formula & symmetry & lab value & method & ΔE$_{f}$ [eV/atom] \\
\hline
tetragonal tantalum nickel selenide (Ta$_{3}$Ni$_{11}$Se$_{2}$) & I4/mmm & - & r²SCAN+rVV10 & -0.28 \\
cubic lanthanum bromide (LaBr) & Fm$\bar{3}$m & - & PBE & -1.23 \\
orthorhombic silver chloride (AgCl$_{2}$) & Pbca & - & PBE & -0.37 \\
tetragonal potassium vanadium fluoride (K$_{2}$VF$_{6}$) & I4/mmm & - & r2SCAN & -3.21 \\
BeFe2O4 & Fd-3m & - & PBE+U & -1.87 \\
Ag2SnBr2F4 & I4/mmm & - & r²SCAN+rVV10 & -1.61 \\
CsBO2 & Cmc21 & CsBO2 (cubic): formation enthalpy -2.531 eV/atom (298 K) & r²SCAN+rVV10 & -2.43 \\
Ta11W3Pt2S2 & P4mm & - & r²SCAN+rVV10 & -0.40 \\
monoclinic Be$_{4}$OF$_{6}$ & P2$_{1}$ & - & r2SCAN & -3.37 \\
orthorhombic EuCN$_{2}$ & Pnma & - & r²SCAN+rVV10 & -0.97 \\
Ba2Pt & P-3m1 & - & r²SCAN+rVV10 & -0.67 \\
trigonal Y$_{3}$C$_{2}$Cl & P$\bar{3}$m1 & - & r2SCAN & -1.09 \\
orthorhombic cesium platinum arsenide (Cs$_{2}$PtAs$_{2}$) & Cmcm & - & PBE & -0.52 \\
Li4BaP2 & R-3m & - & r2SCAN & -0.94 \\
CsIr2As2 & I4/mmm & - & r2SCAN & -0.57 \\
VNiPt2 & I4/mmm & - & r2SCAN & -0.49 \\
rhombohedral Ba$_{2}$Ni$_{3}$Si$_{3}$P$_{6}$ & R32 & - & r2SCAN & -0.58 \\
TaMoTe4 & P-62m & - & r²SCAN+rVV10 & -0.34 \\
rhombohedral intermetallic LuNi$_{3}$ & R$\bar{3}$m & - & PBE & -0.43 \\
monoclinic lutetium actinium tungsten oxide (LuAcWO$_{6}$) & P2$_{1}$/m & - & r2SCAN & -3.27 \\
monoclinic barium manganese oxide (Ba$_{3}$Mn$_{2}$O$_{5}$) & C2/m & - & r²SCAN+U & -2.33 \\
UPd4Au & F-43m, No. 216 & - & PBE & -0.38 \\
monoclinic TaO$_{2}$Cl$_{2}$ & C2/c & - & r²SCAN+rVV10 & -2.18 \\
Cs2PdI4Cl2 & I4/mmm & - & r2SCAN & -1.09 \\
tetragonal intermetallic K$_{2}$Ga$_{2}$Pb & I4/mmm & - & r2SCAN & -0.19 \\
monoclinic manganese iron oxide (Mn$_{3}$Fe$_{2}$O$_{8}$) & C2/m & - & r²SCAN+U & -1.79 \\
K2TcOF4 & P4/mmm & - & r2SCAN & -2.66 \\
orthorhombic intermetallic Sc$_{3}$Os$_{3}$Cu$_{2}$Be & Imm2 & - & r2SCAN & -0.38 \\
hexagonal lanthanum iridium lead boride (La$_{3}$Ir$_{9}$Pb$_{2}$B$_{4}$) & P6/mmm & - & r2SCAN & -0.60 \\
BaCu2ThSe4 & P-3m1 & - & r²SCAN+rVV10 & -1.29 \\
hexagonal Ni$_{3}$Pd$_{3}$SiAs$_{2}$ & P$\bar{6}$2m & - & r2SCAN & -0.43 \\
trigonal lithium titanium chloride (LiTi$_{2}$Cl$_{6}$) & P$\bar{3}$1m & - & rev-vdW-DF2 & -1.81 \\